Simulation summary

crystal  symmetry  functional  result
Mg2CdZn2O5  R3m  PBEsol  C13 87.47 GPa; C33 207.6 GPa; C44 29.10 GPa; Poisson's ratio ν_H in the Hill approximation 0.368; polycrystalline longitudinal sound velocity 5.898 km s⁻¹; polycrystalline transverse sound velocity 2.694 km s⁻¹
HfBa2S2Se2  I4/mmm  r2SCAN  formation energy per atom -2.21 eV per atom